| Formula | Space group | experimental value | Theory | ΔE$_{f}$ [eV/atom] |
|---|---|---|---|---|
| hexagonal ZrN | #189 | ZrN (Fm-3m): formation enthalpy -365.5 kJ/mol (298 K) | DFT-PBEsol | -1.6 |